{"compound": "AuAg2Pd6", "space_group": "#69", "method": "r2SCAN meta-GGA", "mean Bader basin volume (Pd) [Å³]": 15.5, "mean Bader basin volume (Ag) [Å³]": 15.1, "mean Bader basin volume (Au) [Å³]": 17.8}
{"compound": "C9H11FN6O2", "space_group": "#2", "method": "r²SCAN+rVV10", "mean Bader basin volume (C) [Å³]": 7.6, "mean Bader basin volume (H) [Å³]": 4.5, "mean Bader basin volume (O) [Å³]": 16.8, "mean Bader basin volume (N) [Å³]": 14.7, "mean Bader basin volume (F) [Å³]": 16.0}
{"compound": "La3PtGa10", "space_group": "Pmmm", "method": "r2SCAN meta-GGA", "mean Bader basin volume (La) [Å³]": 23.6, "mean Bader basin volume (Pt) [Å³]": 23.2, "mean Bader basin volume (Ga) [Å³]": 20.0}
{"compound": "Pt2Te3", "space_group": "R-3m", "method": "r²SCAN+rVV10", "mean Bader basin volume (Pt) [Å³]": 20.4, "mean Bader basin volume (Te) [Å³]": 26.4}